compound; symmetry; system; method; remark; specific surface energy [J m⁻²]
hcp xenon; P6_3/mmc; (11-23) surface plane; r2SCAN+rVV10; -; 0.07
Ba8ZnB6N12; Fd-3m; (111) surface; DFT-r2SCAN; perhaps lowered by a distortion; 0.72